Simulation summary

At the r²SCAN level, BaRuZnGe2 in No. 119 shows an electronic density of states near the Fermi level (within about 0.2 eV) of 0.571 states/eV per atom, a free-carrier plasma energy averaged over all directions of 3.895 eV, an intraband plasma energy for polarisation parallel to the basal plane of 4.607 eV, a ħω_p,c of 1.752 eV, a direction-averaged ρλ of 16.68 10⁻¹⁶ Ω m² and a resistivity–mean free path product in the basal plane of 12.28 10⁻¹⁶ Ω m².
According to M11-L, Nb2CdCl6 in No. 12 has an electronic density of states near the Fermi level (within about 0.2 eV) of 0.354 states/eV per atom.
At the rev-vdW-DF2 level, A15 V3Ge in Pm-3n shows an electronic density of states near the Fermi level (within about 0.2 eV) of 1.596 states/eV per atom.
According to DFT-LDA, V2CSn in R-3m has an electronic density of states near the Fermi level (within about 0.2 eV) of 0.965 states/eV per atom and an avg. Fermi velocity vF of 3.057 10⁵ m/s.
At the PBEsol+SOC level, ordered Hf0.5Zr0.5Au in No. 47 shows an electronic density of states near the Fermi level (within about 0.2 eV) of 1.009 states/eV per atom and an avg. Fermi velocity vF of 4.643 10⁵ m/s.
According to optB86b-vdW, RuPt2AuAl2 in No. 115 (keeping the RuPt2CuAl2 lattice) has an electronic density of states near the Fermi level (within about 0.2 eV) of 0.642 states/eV per atom.
At the r²SCAN level, Ca2CoO3 in No. 164 (keeping the Ca2MnO3 lattice) (remark: doubtful: the run may have ended in a false, metastable or unconverged electronic or spin state) shows an electronic density of states near the Fermi level (within about 0.2 eV) of 0.868 states/eV per atom and a DOS spin polarization near EF of -100 %.
At the r²SCAN+SOC level, HfLi in No. 129 shows an electronic density of states near the Fermi level (within about 0.2 eV) of 0.534 states/eV per atom.
According to WC, PdNi2Al in No. 123 has an electronic density of states near the Fermi level (within about 0.2 eV) of 1.011 states/eV per atom, an avg. Fermi velocity vF of 2.432 10⁵ m/s, a DOS spin polarization near EF of -24.23 % and a largest local magnetic moment (spin contribution) of 0.218 μB.
At the GGA-PBEsol level, RbVBr6 in No. 12 (keeping the RbVCl6 lattice) shows an electronic density of states near the Fermi level (within about 0.2 eV) of 0.243 states/eV per atom.
According to BLYP, Zr2Hf2CoIrSi4 in C222 has an electronic density of states near the Fermi level (within about 0.2 eV) of 0.683 states/eV per atom, a DOS spin polarization near EF of -3.50 % and a largest local magnetic moment (spin contribution) of 0.844 μB.
According to DFT-LDA, W2GaP in No. 99 (keeping the W2SiP lattice) has an electronic density of states near the Fermi level (within about 0.2 eV) of 0.294 states/eV per atom and an avg. Fermi velocity vF of 4.069 10⁵ m/s.
According to BLYP+SOC, Hf2MnVPt4 in No. 65 has an electronic density of states near the Fermi level (within about 0.2 eV) of 0.897 states/eV per atom, a largest local magnetic moment (spin contribution) of 3.279 μB and a largest orbital moment magnitude on any atom of 0.056 μB.
According to HSE, Cu2CdPbO2Te2 in Fmm2 (at 2 GPa) has an electronic density of states near the Fermi level (within about 0.2 eV) of 0.192 states/eV per atom.
At the GGA-PBEsol level, MgSe2 in No. 166 ((0001) biaxial strain, ε = +1.2%) shows an electronic density of states near the Fermi level (within about 0.2 eV) of 0.105 states/eV per atom, a strain energy of 1.915 meV per atom and a mean biaxial stress (tension positive) of 1.030 GPa.
According to WC, MoRu7 in No. 42 has an electronic density of states near the Fermi level (within about 0.2 eV) of 0.783 states/eV per atom.